First-principles data

| Formula | Case | Theory | Minimum Ta–Zn interatomic distance in charge state +2 [Å] | Minimum Ta–Zn interatomic distance in charge state +1 [Å] | Minimum Ta–Zn interatomic distance in charge state 0 [Å] |
|---|---|---|---|---|---|
| zinc-blende ZnTe | interstitial Ta atom | HSE06 hybrid DFT | 2.83 | 2.65 | 2.63 |